First-principles data

Fe5Al8 (I-43m), As substituting for Al (12-fold site), 1 in 16 by r2SCAN+rVV10 → average DOS within approximately ±0.4 eV of the Fermi level 0.363 states/eV per atom, spin polarization near the Fermi level -20.34 %, net spin magnetisation per cell 18.01 μB, largest local spin magnetic moment μ_spin 2.357 μB
UNi5 (F-43m, #216), Cu_Ni defect (16-fold site), 1/20 substitution by r2SCAN meta-GGA (remark: doubtful: the moment doesn't fit the electron count, so bands are partly filled on this k-mesh) → net spin magnetisation per cell 0.852 μB, largest local spin magnetic moment μ_spin 0.885 μB